First-principles data

Task: estimate the r²SCAN+rVV10 result for melt-quenched amorphous Sb₄₈Ge₁₇Te₃₅ (remark: a learned potential made the glass).
Answer: harmonic specific heat at 100 K 0.176 J/(g K), harmonic specific heat at 150 K 0.196 J/(g K), harmonic specific heat at 200 K 0.204 J/(g K), harmonic specific heat at 250 K 0.208 J/(g K), harmonic specific heat at 300 K 0.211 J/(g K) and harmonic specific heat at 400 K 0.213 J/(g K)

Q: What does r²SCAN+rVV10 give for melt-quenched amorphous Ge₂₅Se₇₀S₅ (remark: a learned potential made the glass)?
A: The harmonic specific heat at 500 K is 0.324 J/(g K) and the harmonic specific heat at 600 K is 0.327 J/(g K).

Q: What does r²SCAN+rVV10 give for melt-quenched amorphous 43.9Al₂O₃–36ZrO₂–20.1TiO₂ (mol%) (remark: a learned potential made the glass)?
A: The harmonic specific heat at 100 K is 0.200 J/(g K), the harmonic specific heat at 150 K is 0.341 J/(g K), the harmonic specific heat at 200 K is 0.461 J/(g K), the harmonic specific heat at 250 K is 0.557 J/(g K), the harmonic specific heat at 300 K is 0.630 J/(g K) and the harmonic specific heat at 400 K is 0.729 J/(g K).

Task: estimate the r²SCAN result for amorphous Ni50Zr50 (remark: a learned potential made the glass).
Answer: harmonic specific heat at 500 K 0.327 J/(g K) and harmonic specific heat at 600 K 0.329 J/(g K)

Q: What does r²SCAN give for amorphous W62N38 (remark: a learned potential made the glass)?
A: The harmonic specific heat at 500 K is 0.192 J/(g K) and the harmonic specific heat at 600 K is 0.197 J/(g K).

Task: estimate the r²SCAN+rVV10 result for melt-quenched amorphous 53.8SnO₂–18.6Ga₂O₃–9.6In₂O₃–17.9ZnO (mol%) (remark: a learned potential made the glass).
Answer: harmonic specific heat at 500 K 0.480 J/(g K) and harmonic specific heat at 600 K 0.496 J/(g K)

Q: What does r²SCAN+rVV10 give for melt-quenched amorphous Ge₃₁Ga₁₁Se₅₈ (remark: a learned potential made the glass)?
A: The harmonic specific heat at 100 K is 0.226 J/(g K), the harmonic specific heat at 150 K is 0.271 J/(g K), the harmonic specific heat at 200 K is 0.293 J/(g K), the harmonic specific heat at 250 K is 0.305 J/(g K), the harmonic specific heat at 300 K is 0.311 J/(g K) and the harmonic specific heat at 400 K is 0.319 J/(g K).

Q: What does r²SCAN+rVV10 give for melt-quenched amorphous Ge₃₄As₁₅Se₅₁ (remark: a learned potential made the glass)?
A: The harmonic specific heat at 500 K is 0.321 J/(g K) and the harmonic specific heat at 600 K is 0.323 J/(g K).

Task: estimate the r²SCAN+rVV10 result for melt-quenched amorphous Hf₀.₇₁Al₀.₂₉O₁.₅₉N₀.₁₇₇ (remark: a learned potential made the glass).
Answer: harmonic specific heat at 500 K 0.372 J/(g K) and harmonic specific heat at 600 K 0.387 J/(g K)

Q: What does r²SCAN give for a-Fe₅₀Co₃₁B₁₀W₉ (remark: a learned potential made the glass; some cells are partly ordered)?
A: The harmonic specific heat at 100 K is 0.196 J/(g K), the harmonic specific heat at 150 K is 0.269 J/(g K), the harmonic specific heat at 200 K is 0.309 J/(g K), the harmonic specific heat at 250 K is 0.333 J/(g K), the harmonic specific heat at 300 K is 0.348 J/(g K) and the harmonic specific heat at 400 K is 0.365 J/(g K).

Task: estimate the r²SCAN+rVV10 result for amorphous Al73Si27 oxide (remark: a learned potential made the glass).
Answer: harmonic specific heat at 500 K 1.00 J/(g K) and harmonic specific heat at 600 K 1.06 J/(g K)

Task: estimate the r²SCAN result for a-Fe₆₅B₂₆Cr₉ (remark: a learned potential made the glass).
Answer: harmonic specific heat at 500 K 0.531 J/(g K) and harmonic specific heat at 600 K 0.542 J/(g K)

Task: estimate the r²SCAN result for a-Ti₆₅P₁₈Al₁₇ (remark: a learned potential made the glass).
Answer: harmonic specific heat at 100 K 0.271 J/(g K), harmonic specific heat at 150 K 0.396 J/(g K), harmonic specific heat at 200 K 0.468 J/(g K), harmonic specific heat at 250 K 0.510 J/(g K), harmonic specific heat at 300 K 0.536 J/(g K) and harmonic specific heat at 400 K 0.564 J/(g K)

Task: estimate the r²SCAN+rVV10 result for amorphous Hf40Y23Al21Zr16 oxynitride with 7% N (remark: a learned potential made the glass).
Answer: harmonic specific heat at 500 K 0.433 J/(g K) and harmonic specific heat at 600 K 0.448 J/(g K)

Q: What does r²SCAN give for a-Co₆₀Fe₂₁Nb₁₂Ta₇ (remark: a learned potential made the glass)?
A: The harmonic specific heat at 500 K is 0.343 J/(g K) and the harmonic specific heat at 600 K is 0.346 J/(g K).

Q: What does r²SCAN+rVV10 give for amorphous Al59Sr29Hf12 oxide (remark: a learned potential made the glass)?
A: The harmonic specific heat at 100 K is 0.201 J/(g K), the harmonic specific heat at 150 K is 0.303 J/(g K), the harmonic specific heat at 200 K is 0.385 J/(g K), the harmonic specific heat at 250 K is 0.451 J/(g K), the harmonic specific heat at 300 K is 0.501 J/(g K) and the harmonic specific heat at 400 K is 0.569 J/(g K).

Task: estimate the r²SCAN+rVV10 result for melt-quenched amorphous 56.2Al₂O₃–43.8SrO (mol%) (remark: a learned potential made the glass).
Answer: harmonic specific heat at 500 K 0.766 J/(g K) and harmonic specific heat at 600 K 0.801 J/(g K)

Task: estimate the r²SCAN+rVV10 result for melt-quenched amorphous Sb₃₅Se₃₅Te₃₀ (remark: a learned potential made the glass).
Answer: harmonic specific heat at 500 K 0.227 J/(g K) and harmonic specific heat at 600 K 0.228 J/(g K)

Task: estimate the r²SCAN result for a-Fe₅₉B₂₈Mo₁₃ (remark: a learned potential made the glass).
Answer: harmonic specific heat at 100 K 0.206 J/(g K), harmonic specific heat at 150 K 0.300 J/(g K), harmonic specific heat at 200 K 0.361 J/(g K), harmonic specific heat at 250 K 0.401 J/(g K), harmonic specific heat at 300 K 0.429 J/(g K) and harmonic specific heat at 400 K 0.461 J/(g K)

Task: estimate the r²SCAN+rVV10 result for melt-quenched amorphous 82.4HfO₂–17.6Y₂O₃ (mol%) (remark: a learned potential made the glass).
Answer: harmonic specific heat at 100 K 0.130 J/(g K), harmonic specific heat at 150 K 0.193 J/(g K), harmonic specific heat at 200 K 0.241 J/(g K), harmonic specific heat at 250 K 0.277 J/(g K), harmonic specific heat at 300 K 0.303 J/(g K) and harmonic specific heat at 400 K 0.335 J/(g K)

Task: estimate the r²SCAN+rVV10 result for amorphous Sb10Te90 (remark: a learned potential made the glass).
Answer: harmonic specific heat at 500 K 0.195 J/(g K) and harmonic specific heat at 600 K 0.195 J/(g K)

Q: What does r²SCAN give for amorphous Fe73Co15Ta12 (remark: a learned potential made the glass; some cells are partly ordered)?
A: The harmonic specific heat at 500 K is 0.338 J/(g K) and the harmonic specific heat at 600 K is 0.341 J/(g K).

Task: estimate the r²SCAN result for a-Zr₇₇P₂₃ (remark: a learned potential made the glass).
Answer: harmonic specific heat at 100 K 0.200 J/(g K), harmonic specific heat at 150 K 0.252 J/(g K), harmonic specific heat at 200 K 0.278 J/(g K), harmonic specific heat at 250 K 0.293 J/(g K), harmonic specific heat at 300 K 0.301 J/(g K) and harmonic specific heat at 400 K 0.310 J/(g K)

Task: estimate the r²SCAN+rVV10 result for melt-quenched amorphous Ge₅₀As₁₂Te₃₈ (remark: a learned potential made the glass).
Answer: harmonic specific heat at 100 K 0.196 J/(g K), harmonic specific heat at 150 K 0.229 J/(g K), harmonic specific heat at 200 K 0.243 J/(g K), harmonic specific heat at 250 K 0.251 J/(g K), harmonic specific heat at 300 K 0.255 J/(g K) and harmonic specific heat at 400 K 0.260 J/(g K)

Task: estimate the r²SCAN+rVV10 result for melt-quenched amorphous 54.1PbO–37.8BaO–8.1Bi₂O₃ (mol%) (remark: a learned potential made the glass).
Answer: harmonic specific heat at 100 K 0.145 J/(g K), harmonic specific heat at 150 K 0.181 J/(g K), harmonic specific heat at 200 K 0.204 J/(g K), harmonic specific heat at 250 K 0.219 J/(g K), harmonic specific heat at 300 K 0.229 J/(g K) and harmonic specific heat at 400 K 0.241 J/(g K)

Q: What does r²SCAN+rVV10 give for melt-quenched amorphous 66.7SiO₂–16.7B₂O₃–16.7K₂O (mol%) (remark: a learned potential made the glass)?
A: The harmonic specific heat at 100 K is 0.336 J/(g K), the harmonic specific heat at 150 K is 0.473 J/(g K), the harmonic specific heat at 200 K is 0.586 J/(g K), the harmonic specific heat at 250 K is 0.680 J/(g K), the harmonic specific heat at 300 K is 0.761 J/(g K) and the harmonic specific heat at 400 K is 0.886 J/(g K).

Q: What does r²SCAN+rVV10 give for melt-quenched amorphous Sb₅₃Te₂₂S₁₈Se₇ (remark: a learned potential made the glass)?
A: The harmonic specific heat at 500 K is 0.237 J/(g K) and the harmonic specific heat at 600 K is 0.238 J/(g K).

Task: estimate the r²SCAN+rVV10 result for melt-quenched amorphous 65In₂O₃–35Ga₂O₃ (mol%) (remark: a learned potential made the glass).
Answer: harmonic specific heat at 500 K 0.458 J/(g K) and harmonic specific heat at 600 K 0.472 J/(g K)

Task: estimate the r²SCAN+rVV10 result for melt-quenched amorphous Hf₀.₆₄Al₀.₃₆O₀.₇₈₁N₀.₆₉₃ (remark: a learned potential made the glass).
Answer: harmonic specific heat at 100 K 0.119 J/(g K), harmonic specific heat at 150 K 0.180 J/(g K), harmonic specific heat at 200 K 0.231 J/(g K), harmonic specific heat at 250 K 0.272 J/(g K), harmonic specific heat at 300 K 0.303 J/(g K) and harmonic specific heat at 400 K 0.344 J/(g K)

Task: estimate the r²SCAN+rVV10 result for melt-quenched amorphous 94.7SiO₂–5.3Y₂O₃ (mol%) (remark: a learned potential made the glass; the cells have voids).
Answer: harmonic specific heat at 500 K 0.892 J/(g K) and harmonic specific heat at 600 K 0.949 J/(g K)

Q: What does r²SCAN+rVV10 give for amorphous B36Ge34Si30 oxide (remark: a learned potential made the glass)?
A: The harmonic specific heat at 500 K is 0.829 J/(g K) and the harmonic specific heat at 600 K is 0.883 J/(g K).

Q: What does r²SCAN+rVV10 give for amorphous Ga50In31W19 oxide (remark: a learned potential made the glass)?
A: The harmonic specific heat at 500 K is 0.458 J/(g K) and the harmonic specific heat at 600 K is 0.474 J/(g K).